* Al3 As3 In2 Sb2 in Imm2: MS0 computed band gap 0.7 eV
* Ca6 Hf1 S8 in Fm3̄m, -3% [111] uniaxial strain: SOGGA11-X computed band gap 4.9 eV
* CO2 in C2/m: DFT-PBEsol computed band gap 6.3 eV
* Cu2 In2 S1 Se3 in P1: DFT-HSE06 computed band gap 0.9 eV [experiment: CuInS0.5Se1.5 (alloy, I-42d): band gap 1.0 eV (film, spray pyrolysis)]
* Ba1 Hf1 O8 Sb2 in P3̄m1: DD-RSH-CAM computed band gap 6.1 eV
* TiSn3S8 in P3m1: PBE0-1/3 computed band gap 2.7 eV
* Hf1 Pd6 Ti1 in P4/mmm: HSE03 computed band gap 0.0 eV
* β-V2O5 in P21/m, +2% biaxial strain in the (001) plane: HSE06+D3(BJ) computed band gap 2.7 eV [experiment: unstrained V2O5 (Pmmn): band gap 2.1 eV]
* TaSe2 in Fmm2: HSE12 computed band gap 0.0 eV [experiment: TaSe2 (phase not stated): band gap 0 eV (a metal, no gap)]
* tetraiodomethane (CI₄) in I4̄2m, [110] axis strained by +1.6%, remaining dimensions unchanged: B3LYP computed band gap 2.4 eV
* Fe6GaTl in P4/mmm, -0.75% biaxial strain in the (001) plane: DFT-HSE06 computed band gap 0.0 eV
* Al1 Pd4 in I4/m: AM05 computed band gap 0.0 eV
* Ru1 Te5 in Cmmm: HSE03 computed band gap 0.0 eV
* NaCrTe2 in P-3m1: HISS computed band gap 0.7 eV
* F1 H1 Zn1 in Pmn2₁: evGW0@PBEsol computed band gap 3.9 eV
* C4 Ga4 Li1 Na3 in P6̄m2: HSE03 computed band gap 0.5 eV
* hexagonal tantalum heminitride in P3̄1m, +2.4% [11̄00] uniaxial strain: HSE12 computed band gap 0.0 eV [experiment: unstrained Ta2N (phase not stated): band gap 0 eV (metallic, no gap)]
* PrNi5 in P6/mmm, +2.4% biaxial strain in the (0001) plane: MGGAC computed band gap 0.0 eV [experiment: unstrained PrNi5 (hexagonal, P6/mmm): band gap 0 eV (a metal, no gap)]
* Bi1 Ge1 Sc1 Te4, nanosheet, +0.75% equibiaxial in-plane strain: DFT-HSE06 computed band gap 1.2 eV
* Al4 In1 P2 Sb3 in Imm2, -0.75% [001] uniaxial strain: revPBE0 computed band gap 2.1 eV
* Ag1 Cd2 Ga1 Se4 in Cm, +1% biaxial strain parallel to (010): DFT-HSE06 computed band gap 0.6 eV [experiment: unstrained Ag1 Cd2 Ga1 Se4 (phase not stated): band gap 1.74 eV (77 K, approximate value)]
* alpha-quartz GeO2 in P3121, -1% uniaxial strain along [0001]: DFT (LDA) computed band gap 3.5 eV [experiment: unstrained GeO2 (hexagonal, quartz type, P3121): band gap 6.6 eV]
* Bi1 P3 Sc4 in Pm3̄m, at the lattice parameters of Y₄P₃Bi: SOGGA11 computed band gap 0.0 eV
* Cd3 Mg1 Se5 Te1 Zn2 in Cm, under +2.25% shear between [100] and [010]: DFT-HSE06 computed band gap 1.9 eV
* Hf3 Mg1 Pt2 in P4/mmm: HSE12s computed band gap 0.0 eV
* Fe1 K1 O3 in Pm3̄m, all spins aligned parallel: DFT-r2SCAN computed band gap 0.0 eV
* Ag1 Au1 Hf1 in I4mm: DFT-PBEsol computed band gap 0.0 eV
* Cd1 Mg4 S2 Se3 in Imm2: r2SCAN0 computed band gap 4.2 eV
* Cu6 Ni1 in C2/m, -1.5% [010] uniaxial strain: DFT-HSE06 computed band gap 0.0 eV
* Pt2 Se5 Te3 Zr2 in Pm: DFT-HSE06 computed band gap 0.0 eV
* silver gallium ditelluride (AgGaTe₂) in Amm2, at the lattice parameters of AgAlTe₂: DFT-r2SCAN computed band gap 0.0 eV [experiment: unstrained AgGaTe2 (chalcopyrite, I-42d): band gap 1.32 eV (300 K)]
* Cl5 Na4 Tl1 in Immm: vdW-DF-cx computed band gap 3.3 eV